## corundum-type Ti2O3 (R-3c)
r²SCAN0 results
formation enthalpy: -3.31 eV atom⁻¹
observed: formation enthalpy = -1518 kJ/mol

## PrAsSe (P4/nmm)
DFT (r2SCAN) results
formation enthalpy: -1.65 eV atom⁻¹